We ran ωB97M-V//r2SCAN+rVV10 on the reaction O-AlCl2* + H → O-AlCl* + HCl (ligand's removal by a hydrogen atom; following O-H* + AlCl3 → O-AlCl2* + HCl; the grafted Al is bonded to one O and one OH of the surface) on OH-terminated α-cristobalite SiO2(101), 4.9 single SiOH/nm² (periodic surface cell, 1.63 nm²) (remark: not checked against measurements) and found that its ΔE‡ (from the adsorbed state) is 1.21 eV, its transition state energy with respect to the isolated reactants is 1.25 eV, its Eb,rev referenced to the adsorbed products is 0.54 eV and its maximum uphill energy along the full pathway through desorption, from any state to any later one is 1.25 eV.